compound	symmetry	case	functional	result
CoMnCrO<sub>4</sub>	C2/c	transition: Curie	r2SCAN+U fit to orders	θ<sub>CW</sub> (fit to energies of magnetic configurations) -253 K
Eu(PF<sub>6</sub>)Cl	R3m	transition: Curie	r2SCAN+rVV10 fit to orders	θ<sub>CW</sub> (fit to energies of magnetic configurations) 9 K; width of the magnon spectrum from mapping the energies of magnetic orders onto a spin model 1 meV; spin wave stiffness coefficient from exchange constants fitted to spin configurations 2 meV Å²